Compound & Symmetry & Case & Functional & Remark & Result \\
\hline
bare Rh(111) & - & C atom (bonded to 3 F and C; C-F 1.34 to 1.35 Å, C-C 1.51 Å) of intact adsorbed hexafluoroacetylacetone (enol), coverage 1.01 per nm² & PBEsol ΔSCF on r²SCAN+rVV10 geometries & its lab check passed, but had no case like this & E$_{B}$(C 1s) (E$_{F}$ = 0, calibrated to one experimental line) 291.32 eV \\
In-Ga-Zn oxide (amorphous, 1:2:1 metal atomic ratio) & - & Ga atom (bonded to 4 O; 3.25 Å from the defect) at an O vacancy (charge +2; the missing O was bonded to 2 Ga and 1 Zn; nearest metals Zn at 2.1 Å, Ga at 2.7 Å, Ga at 2.9 Å, Ga at 3.3 Å and Ga at 3.3 Å) & HSE06 on r²SCAN geometries & such values missed their lab check; a learned potential made the glass; includes a lasting rearrangement of the glass & ⁷¹Ga quadrupole coupling C_Q (eQV_zz/h) 11.2 MHz \\
In-Ga-Zn oxide (amorphous, 4:2:3 metal atomic ratio) & - & O atom (bonded to 2 In and 2 Zn; 3.82 Å from the defect) at interstitial H (charge -1; as a hydroxyl; nearest metals In at 2.6 Å, In at 2.8 Å, Zn at 2.8 Å, In at 2.9 Å and Zn at 3.0 Å) & HSE06 on r²SCAN geometries & such values missed their lab check; a learned potential made the glass; it may ionize in a larger cell; metals trap two of the electrons, and in HSE06 such forms are almost never as stable as charge +1 & C_Q(¹⁷O) 2.85 MHz \\
the gas-phase dissociative electron attachment e⁻ + AlMe(vinyl) → Al(vinyl)⁻ + CH3 & - & - & CCSD(T)//ωB97X-D3(BJ) & not checked against measurements & E$_{th}$ (thermochemical, 0 K) 1.67 eV \\
amorphous Ga-Zn-O with Ga:Zn = 2:1 & - & O atom (neighbours Ga at 1.79 Å (which has 4 O), Zn at 1.93 Å (4 O), Zn at 1.98 Å (5 O); 2.39 Å from the defect) at interstitial H (charge 0; as H on metal; nearest metals Zn at 1.7 Å, Ga at 1.9 Å, Ga at 2.6 Å, Zn at 2.8 Å and Ga at 3.4 Å) & LAK on r²SCAN geometries & a learned potential made the glass; the structure isn't a minimum in HSE06; this form is never the stable one in HSE06 & N$_{s}$↑ − N$_{s}$↓ in the atom's PAW sphere 0.004 electrons; p-electron spin moment of the atom within its PAW sphere 0.070 electrons \\
C & Fd-3m & Mo on C's site, charge +1, 1 unpaired electron, no free-carrier scattering, 1e20 defects/cm³ & HSE06 (partly with r²SCAN force constants) + T-matrix and Boltzmann transport & the same calculation in r2SCAN missed its lab check on dopants that give free carriers; leaves out scattering by the defect's spin or reorientation; rough, as its electronic state depends on the k-points & suppression of the phonon thermal conductivity at 300 K 87 %; extra thermal resistivity at T = 300 K 2.6 m K/kW \\
the gas-phase ion-pair formation e⁻ + CF3CHF → CF3CF⁺ + H⁻ + e⁻ & - & parent molecule: 1,2,2,2-tetrafluoroethyl radical & CCSD(T)//ωB97X-D3(BJ) & not checked against measurements & E$_{th}$ (thermochemical, 0 K) 13.81 eV \\
amorphous In-Ga-O with In:Ga = 3:1 & - & O atom (bonded to 3 In and 1 Ga; 2.85 Å from the defect) at an O vacancy holding two H (charge 0; as two H on metals; the missing O was bonded to 1 In and 2 Ga; nearest metals Ga at 1.9 Å, Ga at 2.0 Å, In at 2.3 Å, In at 3.2 Å and Ga at 3.2 Å) & DFT-r2SCAN & such values missed their lab check; a learned potential made the glass & C_Q(¹⁷O) -1.43 MHz; η (EFG) 0.62 \\